{"formula": "a-InGaZnO4 at a low density of 5.53 g/cm³", "case": "O atom (neighbours Ga at 1.85 Å (which has 4 O), Ga at 1.87 Å (4 O), In at 2.21 Å (5 O); 2.94 Å from the defect) at an O vacancy (charge 0; the missing O was bonded to 2 In and 1 Ga; nearest metals Ga at 1.8 Å, In at 1.8 Å, In at 2.7 Å, Ga at 2.9 Å and Zn at 3.3 Å), 1 eV broadening, energy scale calibrated to ZnO's measured peak", "xc": "r2SCAN with half a core hole", "remark": "such values missed their lab check; a learned potential made the glass", "E_onset (O K-edge, σ = 0.25 Mb) [eV]": 532.21, "centre of gravity of the oxygen K-edge X-ray absorption spectrum over 528–548 eV [eV]": 539.17, "photon energy of the 1st of 4 absorption maxima at the oxygen K edge [eV]": 534.9, "photon energy of O K-edge absorption peak 2 of 4 [eV]": 538.9, "O K-edge XAS peak energy E_peak (3rd of 4) [eV]": 542.0, "energy position of peak 4 of 4 in the O K-edge X-ray absorption near-edge structure [eV]": 545.3}
{"formula": "wurtzite gallium(III) nitride", "case": "vacancy–zinc complex (V_Ga–Zn_Ga), net spin 1 μB at charge +1 and 0 μB at charge 0", "xc": "r2SCAN", "remark": "the same atoms are lower as another defect; such barriers missed their lab check, and real ones can be far lower", "electron capture barrier Eb (classical, CCD, initial charge state q = +1) [eV]": 0.68, "electron capture barrier from Marcus theory (initial charge state +1) [eV]": 0.95, "Marcus barrier height for hole trapping at the defect with charge 0 [eV]": 0.02}
{"formula": "dissociation of SiH2N(C(CH3)(NCH3))(CH3)* into Me-amd* and SiH2* on Co(0001)", "case": "Me-amd: N,N'-dimethylacetamidinate", "xc": "RPBE//rev-vdW-DF2", "remark": "not checked against measurements", "reaction energy E_rxn, non-interacting separate adsorbates [eV]": 0.05}
{"formula": "amorphous In-Ga-Zn oxide (In:Ga:Zn = 10:1:1)", "case": "Ga atom (bonded to 4 O at 1.82 to 1.90 Å), defect-free, quenched sample 5", "xc": "r2SCAN with semicore states", "remark": "such values missed their lab check; a learned potential made the glass", "gallium-71 quadrupolar coupling C_Q [MHz]": 21.1}
{"formula": "pristine monoclinic ZrO2(-111)", "case": "surface Zr atom (bonded to 6 O, and to N of the adsorbate; 1.1 Å below the adsorbate-free surface's top heavy atom) beside intact adsorbed NH3, coverage 0.75 per nm²", "xc": "HSE06 ΔSCF on r2SCAN+rVV10 geometries", "remark": "its lab check passed, but had no case like this; its calibration, in a metal, may not carry over; less sure for a transition metal in a compound", "Zr 3d5/2 binding energy (referenced to the vacuum level of the adsorbate-free surface, calibrated to one measured line) [eV]": 186.96}
{"formula": "tantalum trialuminide (TaAl3)", "sg": "I4/mmm", "case": "D022 structure, in shear on (001) along [110], other stresses relaxed", "xc": "r2SCAN", "shear modulus G at small strain [GPa]": 117}
{"formula": "indium zinc oxide (amorphous, 5 In per 1 Zn)", "case": "In atom (bonded to 5 O; to 6 O without the defect; 3.92 Å from the defect) at an O vacancy holding one H (charge -1; as H on metal; the missing O was bonded to 4 In; nearest metals In at 1.9 Å, In at 2.0 Å, In at 2.3 Å, In at 2.9 Å and Zn at 3.7 Å)", "xc": "r2SCAN", "remark": "not checked against measurements; a learned potential made the glass; it may ionize in a larger cell; metals trap two of the electrons, and in HSE06 such forms are almost never as stable as charge +1; without the cell's charged background, about 0.2 eV higher per unit of positive charge; with the core hole its sign may differ", "initial-state chemical shift of the In 1s binding energy from its mean in the defect-free film [eV]": 0.05, "In 1s binding energy shift without final-state effects, relative to the same atom in the absence of the defect [eV]": 0.11}
{"formula": "Ir(111) slab with a p(2×2) array of O adatoms in threefold fcc positions (¼ monolayer)", "case": "Mo atom (in Cl3MoO; bonded to O and 3 Cl, and to O of the surface) of reacted MoOCl4 (split into Cl3MoO (on Ir and O) and Cl (on Ir)), coverage 0.98 per nm²", "xc": "r2SCAN+rVV10", "remark": "other products may be lower", "d_Mo-O [angstrom]": 1.76, "minimum Mo–Cl bond length [angstrom]": 2.27, "length of the longest molybdenum–chlorine bond [angstrom]": 2.55, "adsorbate–surface Mo–O bond length [angstrom]": 1.76, "height above the topmost non-hydrogen atom of the adsorbate-free surface [angstrom]": 1.8}
{"formula": "pristine Cu2O(111)", "case": "C atom (bonded to 3 H and C) of intact adsorbed EtOH, coverage 0.81 per nm²", "xc": "r2SCAN ΔSCF on r2SCAN+rVV10 geometries", "remark": "its lab check passed, but had no case like this; another termination may be more stable; the surface is metastable, as it has a lower form; includes a rearrangement of the slab", "C 1s binding energy (referenced to the vacuum level of the adsorbate-free surface, calibrated to one measured line) [eV]": 290.36}
{"formula": "amorphous Ga-Zn oxide (Ga:Zn = 5:1)", "case": "O atom (bonded to 3 Ga; 3.11 Å from the defect) at interstitial H (charge -1; as a hydroxyl; nearest metals Ga at 2.3 Å, Ga at 2.5 Å, Ga at 2.6 Å, Zn at 2.7 Å and Ga at 2.9 Å)", "xc": "LAK on r2SCAN geometries", "remark": "such values missed their lab check; a learned potential made the glass; metals trap two of the electrons", "C_Q (e²qQ/h) of ¹⁷O [MHz]": 5.49}
{"formula": "Ge(100)-(2×1), with one SH and one H on each dimer, and every SH on the same side of the row", "case": "etch step (*Ge)2(*GeH)Ge(SH) + HF(g) → (*Ge)2(*GeH)GeF + H2S(g) (HF replacing SH), at the Ge that starts bonded to S at 2.27, Ge at 2.45, Ge at 2.46 and Ge at 2.51 Å, whose 2.27 Å bond breaks, 1.28 nm² cell", "xc": "HSE06-D3(BJ)//r2SCAN+rVV10", "remark": "its k-points omit Γ, so the gap may be too wide", "calculated band gap of the thin slab before the reaction step, including surface states [eV]": 1.73, "highest occupied level of the slab relative to the vacuum level before reaction [eV]": -5.61, "E_LUMO (slab, before reaction, vs. vacuum) [eV]": -3.87, "calculated HOMO–LUMO gap of the thin slab at the transition state, including surface states [eV]": 1.66, "calculated Eg (thin slab with surface states, after the step, any gaseous product desorbed) [eV]": 1.75, "vacuum-referenced energy of the slab's highest occupied state after reaction and desorption of any volatile product [eV]": -5.69}
{"formula": "wurtzite AlN", "sg": "P63mc", "case": "Ti on Al's site next to Zr on Al's site, charge -1, spin 1/2, about Cs symmetry", "xc": "DD-PBE0 on HSE06 geometries", "remark": "the ground state is unsure", "N↑ − N↓ summed over all Al atoms [electrons]": 0.21, "N↑ − N↓ summed over all N atoms [electrons]": 0.26, "N↑ − N↓ summed over all Ti atoms [electrons]": 0.11, "N↑ − N↓ summed over all Zr atoms [electrons]": 0.42}